DFT results

## Ag4 Ga1 In1 Li2 (No. 123)
r2SCAN meta-GGA results
ε″ (interband, 3 eV): 9.8
ε″ (interband, 5 eV): 4.4

## L11 PdAg (R-3m)
r2SCAN meta-GGA results
ε″ (interband, 3 eV): 9.9
ε″ (interband, 5 eV): 4.5

## Au1 Rh2 Ta2 (No. 127)
r2SCAN meta-GGA results
ε″ (interband, 3 eV): 20
ε″ (interband, 5 eV): 16

## Ca2 Ga1 N1 (No. 11)
r2SCAN meta-GGA results
ε″ (interband, 0.5 eV): 22
ε″ (interband, 0.75 eV): 7.1
ε″ (interband, 1 eV): 3.2
ε″ (interband, 1.25 eV): 3.6
ε″ (interband, 1.5 eV): 3.4
ε″ (interband, 2 eV): 3.6

## Cu3 Mg1 Zn9 (No. 12)
r2SCAN meta-GGA results
ε″ (interband, 3 eV): 11
ε″ (interband, 5 eV): 3.6

## W1 Zn1 Zr2 (No. 123)
r2SCAN meta-GGA results
ε″ (interband, 3 eV): 21
ε″ (interband, 5 eV): 12

## Ni1 P1 Ti1 (No. 62)
r2SCAN meta-GGA results
ε″ (interband, 0.5 eV): 55
ε″ (interband, 0.75 eV): 21
ε″ (interband, 1 eV): 23
ε″ (interband, 1.25 eV): 26
ε″ (interband, 1.5 eV): 29
ε″ (interband, 2 eV): 21

## Ga3 La2 Sn3 (No. 47)
r2SCAN meta-GGA results
ε″ (interband, 3 eV): 11
ε″ (interband, 5 eV): 7.1

## La3Pd2Cu3 (Cmcm)
r2SCAN meta-GGA results
ε″ (interband, 0.5 eV): 79
ε″ (interband, 0.75 eV): 44
ε″ (interband, 1 eV): 40
ε″ (interband, 1.25 eV): 31
ε″ (interband, 1.5 eV): 21
ε″ (interband, 2 eV): 11

## As1 B2 Ca3 Pt9 (No. 164)
r2SCAN meta-GGA results
ε″ (interband, 3 eV): 9.2
ε″ (interband, 5 eV): 5.4

## Al4 Ga1 (No. 166)
r2SCAN meta-GGA results
ε″ (interband, 3 eV): 6.5
ε″ (interband, 5 eV): 1.2

## Rh2 Ta1 Zr1 (No. 38)
r2SCAN meta-GGA results
ε″ (interband, 0.5 eV): 57
ε″ (interband, 0.75 eV): 47
ε″ (interband, 1 eV): 31
ε″ (interband, 1.25 eV): 29
ε″ (interband, 1.5 eV): 26
ε″ (interband, 2 eV): 23

## Ir1 Sn4 Sr2 Zn3 (No. 115)
r2SCAN meta-GGA results
ε″ (interband, 3 eV): 11
ε″ (interband, 5 eV): 6.9

## Ba2 In1 Ir2 Sn3 (No. 8)
r2SCAN meta-GGA results
ε″ (interband, 3 eV): 11
ε″ (interband, 5 eV): 6.5

## Mn2 O7 Pt2 (No. 227)
r²SCAN+U results
ε″ (interband, 3 eV): 1.2
ε″ (interband, 5 eV): 8.7

## Al1 Ba1 Pt1 (No. 62)
r2SCAN meta-GGA results
ε″ (interband, 3 eV): 4.9
ε″ (interband, 5 eV): 4.5